## oxygen vacancy with 2 incorporated hydrogen atoms near the interface of amorphous HfO₂ on amorphous InGaZn₄O₇, 1.0 Å into the amorphous HfO2 from interface 1
r²SCAN results
remark: one site in one model; not checked against measurements
binding energy (positive if bound) relative to 2 free H atoms (charge 0 before and after): 5.77 eV

## gaseous Pb(OH)3⁺, singlet, cation of: trihydroxolead
ωB97X-D3(BJ) results
Hirshfeld charge on the Pb atom: 1.13 e
Hirshfeld charge on each hydroxo ligand: -0.04 e

## the aqueous cleavage of the Ge-O bond of Ge(OH)3-OGe(OH)3 (a cluster model of GeO2) by HCl, 3 further explicit waters, etchant at 1 mol/L, its parts already together, associative path
ωB97M-V/SMD//B3LYP-D4 results
remark: this method missed its lab check
electronic energy of the reactant complex relative to the separated reactants: -70.8 kJ/mol
electronic energy of the first transition state relative to the separated reactants (Ge-Cl forms): -52.9 kJ/mol
electronic energy of the first intermediate relative to the separated reactants (adduct): -54.7 kJ/mol
electronic energy of the second transition state relative to the separated reactants (H transfer): -47.9 kJ/mol
electronic energy of the second intermediate relative to the separated reactants (adduct): -56.9 kJ/mol
electronic energy of the third transition state relative to the separated reactants (Ge-O breaks): -50.7 kJ/mol

## clean (100) surface of TiN, reaction [C4H9S]* + MoO2Br2 → Br* + [C4H9S]MoO2Br at a full inhibitor layer of butanethiol (bound by BuSH → C4H9S* + ½ H2; 5.6 per nm²), 1.78 nm² cell, gas at 10 Pa
transition-state theory on optB88-vdW//r2SCAN+rVV10 results
remark: not checked against measurements; from a constrained structure, not a true saddle; the reference layer relaxed to a lower form; the top may be a constrained point on the way into the layer; with estimated vibrations
log10 of the rate constant of the reaction from the adsorbed state in s⁻¹ (400 °C): -2.1

## amorphous In-Zn mixed oxide with a molar In-to-Zn ratio of 1:1, Zn atom (bonded to 4 O at 1.95 to 2.16 Å), defect-free, quenched sample 3
LAK on r2SCAN geometries results
remark: such values missed their lab check; a learned potential made the glass
quadrupole coupling C_Q of ⁶⁷Zn: 51.4 MHz

## α-gallium nitride, vacant nitrogen site paired with a boron atom occupying a gallium lattice site, charge +1, atom: Ga with 3 N at 1.95 to 1.96 Å, 1.8 Å from the defect
PBEsol ΔSCF on r2SCAN geometries results
remark: such values missed their lab check, which had only other elements
core-level Ga 2p binding-energy shift (relative to the perfect crystal): 0.39 eV

## one Pb atom on a substrate-free 1H-MoS₂ single layer with an isolated S vacancy in the upper atomic plane of S, where it lands from above
r2SCAN+rVV10 results
remark: this method missed its lab check
height above the sheet's mid-plane: 2.44 Å

## organosilicate glass (SiCOH) with 25% of its bridges as Si-CH₂-Si (Si₃₂C₁₆O₄₈H₃₂ model), reaction Si-C + H2O → Si-OH + H-C of one molecule with one Si-C bond, at one 1.86 Å bond picked for a low transition state, with the attacked Si bonded to 3 O and 1 C, and the leaving C to 2 H and 2 Si at angles of 110°, 110° and 112° to the bond
r2SCAN+rVV10 results
remark: the glass is a bond-switching model
zero-point correction to the energy of the molecule beside the bond before it reacts (relative to the free gas and the empty glass): 0.06 eV
zero-point correction to the transition-state energy (relative to the free gas and the empty glass): -0.03 eV
zero-point correction to the reaction energy (from the free gas and the empty glass): 0.11 eV

## amorphous InGaZnO4 of low density (5.53 g/cm³), O atom (bonded to 1 In, 1 Ga and 2 Zn; 2.84 Å from the defect) at interstitial H (charge +1; as a hydroxyl; nearest metals Zn at 2.4 Å, Ga at 2.5 Å, Ga at 2.5 Å, In at 2.6 Å and In at 3.0 Å)
HSE06 on r2SCAN geometries results
remark: such values missed their lab check; a learned potential made the glass
quadrupole coupling C_Q of ¹⁷O: 1.88 MHz

## Li + Si system (two neutral atoms in free space), lowest electronic state found, head-on collision, by centre-of-mass energy
scalar-relativistic MP2 results
remark: not checked against measurements
distance of closest approach (at 1 eV): 1.624 Å
distance of closest approach (at 3 eV): 1.480 Å
distance of closest approach (at 10 eV): 1.153 Å
distance of closest approach (at 30 eV): 0.837 Å
distance of closest approach (at 100 eV): 0.582 Å
distance of closest approach (at 300 eV): 0.3865 Å

## a-In–Ga–Zn–O with cation ratio In:Ga:Zn = 1:2:1, H atom (neighbours In at 1.75 Å (which has 5 O); nearest O at 2.51 and 2.52 Å) at interstitial H (charge -1; as H on metal; nearest metals In at 1.8 Å, Ga at 2.2 Å, Ga at 2.7 Å, Zn at 3.1 Å and In at 3.1 Å)
r²SCAN results
remark: such values missed their lab check, which had only other elements; a learned potential made the glass; usually not the lowest form at this charge
quadrupole coupling C_Q of ²H: 0.060 MHz
field-gradient asymmetry η: 0.05

## Al-doped polar orthorhombic ZrO₂ (Pca2₁) with Al on 6.25% of cation sites and charge-compensating vacancies on 1.56% of O sites, clamped to the polar phase's (111) plane at -1% biaxial strain, in its own lowest orientation, one quasi-random Zr30Al2O63 cell
r2SCAN+rVV10 results
remark: not checked against measurements; the best-oriented polar phase is strongly distorted
shortest edge of the pseudocubic cell: 5.036 Å
middle edge of the pseudocubic cell: 5.049 Å
longest edge of the pseudocubic cell: 5.244 Å

## AlFI₂⁺ → AlFI⁺ + I (gas phase)
ωB97M-V//ωB97X-D3(BJ) results
remark: not checked against measurements
dissociation energy at 0 K: 1.31 eV

## monoclinic ZrO2 [P21/c], Sn on Zr's site, neutral, 1e20 defects/cm³
PBEsol (partly with r2SCAN force constants) + T-matrix and Boltzmann transport results
remark: the same calculation in r2SCAN missed its lab check; the host's anharmonic force constants fit less well than usual
mean phonon-defect scattering rate (1.5 THz): 0.98 ns⁻¹
mean phonon-defect scattering rate (2 THz): 3.6 ns⁻¹
mean phonon-defect scattering rate (3 THz): 34 ns⁻¹
mean phonon-defect scattering rate (4 THz): 31 ns⁻¹
mean phonon-defect scattering rate (6 THz): 21 ns⁻¹
mean phonon-defect scattering rate (8 THz): 41 ns⁻¹

## the first intermediate in the aqueous cleavage of the Ti-O bond of TiF3-OTi(OH)3 (a cluster model of TiO2) by HCl, 3 further explicit waters, etchant at 1 mol/L, its parts already together, a path on which the metal first binds the new group; at this point: with the bond whole and a new group other than water on the metal
ωB97M-V/SMD//B3LYP-D4 results
Ti-O Wiberg bond order (bond to the leaving group): 1.16
intrinsic atomic orbital charge on the central Ti: 1.54 e
intrinsic atomic orbital charge on the leaving O: -0.71 e
Ti-Cl Wiberg bond order (new bond): 0.55

## one Ta atom on free-standing monolayer 1T-PtSe2 with one Pt vacancy
RPBE on r2SCAN+rVV10 geometries results
remark: the same calculation in r2SCAN+rVV10 missed its lab check; the atom pulls one of the sheet's from its place; a much deeper state that heals the lattice may be missing
binding energy (at its deepest site, against the free atom, positive if bound): 10.83 eV

## cubic AlAs₄In₃ [P4̄3m, no. 215], sodium atom occupying an indium lattice site, an ordered alloy
r2SCAN+rVV10 results
Bader charge of the Na atom (defect charge 0): 0.80 e
Bader charge of the Na atom (defect charge -2): 0.79 e

## cubic nickel monoaluminide (NiAl) [Pm3̄m, no. 221], silicon on a nickel site at an antiphase domain boundary lying on (112), with a shift of 1/2[11-1]
RPBE on r2SCAN geometries results
remark: not checked against measurements; may be too low, as whole planes slid
segregation energy (on the site nearest the fault plane, negative if bound): -1.090 eV

## 4H-silicon carbide, sodium atom occupying a silicon lattice site, 4H polytype, quasi-cubic (k) Si site, neutral, 3 unpaired electrons, 1e20 defects/cm³
r2SCAN + T-matrix and Boltzmann transport results
remark: this method missed its lab check; leaves out scattering by the defect's spin or reorientation; the change in the bonds probably reaches beyond the atoms calculated
mean phonon-defect scattering rate from the force-constant change alone (2 THz): 0.76 ns⁻¹
mean phonon-defect scattering rate from the force-constant change alone (3 THz): 5.4 ns⁻¹
mean phonon-defect scattering rate from the force-constant change alone (4 THz): 52 ns⁻¹
mean phonon-defect scattering rate from the force-constant change alone (6 THz): 130 ns⁻¹
mean phonon-defect scattering rate from the force-constant change alone (8 THz): 110 ns⁻¹
mean phonon-defect scattering rate from the force-constant change alone (12 THz): 120 ns⁻¹

## Ga₂O₃ in the amorphous phase, O atom (bonded to 4 Ga; 2.96 Å from the defect) at an O vacancy holding one H (charge -1; as H on metal; the missing O was bonded to 3 Ga; nearest metals Ga at 1.6 Å, Ga at 1.6 Å, Ga at 2.1 Å, Ga at 3.3 Å and Ga at 3.4 Å)
r²SCAN results
remark: not checked against measurements; a learned potential made the glass; metals trap two of the electrons, and in HSE06 such forms are almost never as stable as charge +1; without the cell's charged background, about 0.2 eV higher per unit of positive charge; with the core hole its sign may differ
initial-state O 1s binding-energy shift (relative to its element's mean in the defect-free film): -0.20 eV
initial-state O 1s binding-energy shift (relative to the same atom without the defect): -0.22 eV

## germanium (100) surface (2×1) whose dimers each carry one hydrogen atom and one SH group, with all the groups on the same side of the row, C atom (in C3H9Si; bonded to 3 H and Si; one of 3 alike) of the adsorbed product of the step S-H* + SiMe3(NMe2) → S-SiMe3* + HNMe2, coverage 0.78 per nm²
HSE06 ΔSCF on r2SCAN+rVV10 geometries results
remark: its lab check passed, but had no case like this; the product may have lower forms
core-level C 1s binding energy (from the vacuum level of the adsorbate-free surface, calibrated to one measured line): 288.94 eV

## amorphous In-Ga-Zn oxide (In:Ga:Zn = 3:1:1), Ga atom (bonded to 4 O; 3.53 Å from the defect) at an O vacancy holding one H (charge -1; as H on metal; the missing O was bonded to 3 In; nearest metals In at 1.8 Å, In at 1.9 Å, In at 2.1 Å, Ga at 3.5 Å and In at 3.7 Å)
HSE06 on r2SCAN geometries results
remark: such values missed their lab check; a learned potential made the glass; it may ionize in a larger cell; metals trap two of the electrons, and in HSE06 such forms are almost never as stable as charge +1
quadrupole coupling C_Q of ⁷¹Ga: -22.9 MHz

## tetragonal Al₃Ru₂ [I4/mmm, no. 139], interstitial ruthenium
RPBE + transition-state theory with r2SCAN vibrations results
remark: the same calculation in r2SCAN missed its lab check on diffusion in compounds; a lower path may exist; uses lower magnetic states in which it wasn't relaxed
log10 of the defect's own diffusion coefficient in cm²/s at 300 °C (along c): -4.9

## orthorhombic AlHf [Cmcm, no. 63], hop of a host Hf atom into an adjacent Hf vacancy, 4.27 Å jump with fractional vector 0, 0, 1
PBEsol results
remark: not checked against measurements; another atom leaves its site on the way
energy barrier: 4.62 eV